DFT results

Formula; Space group; Case; Theory; Remark; Surface energy [J/m^2]
TiCoSi(100); Pnma, no. 62; 12.2-Å-thick slab; r2SCAN meta-GGA; doubtful: it includes the strain energy of another functional's geometry; 2.80
HfZrSiGe; Pmn21; (100) surface, 3.8 Å film; DFT (PBE); doubtful: it includes the strain energy of another functional's geometry; 1.69
antifluorite Na2S; Fm-3m; (110) surface, 13.9 Å film; DFT (PBEsol); doubtful: it includes the strain energy of another functional's geometry; 0.41
rock-salt CdTe; Fm-3m; (110) surface, 6.4 Å film; MACE-MPA-0 (machine-learned potential); -; 0.34